Simulation summary

Compound & Symmetry & Case & Method & Result \\
\hline
cubic HfTiNi$_{4}$ & F$\bar{4}$3m, cubic & neutral Ti-on-Ni antisite, 24-atom cell & r2SCAN+SOC & electronic DOS in a window of about ±0.4 eV centered on the Fermi energy 0.974 states/eV per atom \\
Ag2CdP2S6 & C2/c & sheet, 1 layer & HSE06+BSE & lowest direct exciton binding energy 0.673 eV \\
tetragonal SrRuP & P4/nmm, tetragonal & - & r2SCAN & lattice parameter along the a axis 4.020 angstrom; length of lattice vector c 9.080 angstrom \\
monoclinic HfTiSe$_{2}$Te$_{2}$ & Cm, monoclinic & sheet, 3 layers & HSE06+D3(BJ) & electronic DOS in a window of about ±0.2 eV centered on the Fermi energy 0.116 states/eV per atom \\